crystal & system & method & remark & log10 of the defect diffusion coefficient in cm²/s for charge state +1 at 100 °C & log10 of the defect diffusion coefficient in cm²/s for charge state +1 at 200 °C & log10 of the defect diffusion coefficient in cm²/s for charge state +1 at 300 °C & log10 of the defect diffusion coefficient in cm²/s for charge state +1 at 400 °C \\
\hline
hydrogen interstitial in melt-quenched amorphous InGaZnO4 (270 K/ps) & number of atoms: 168, sample index: 7 & DD-PBE0 + transition-state theory with r2SCAN prefactors & a learned potential made the glass; the activation energy is too high, to judge by measurements & -18.5 & -14.7 & -12.2 & -10.5 \\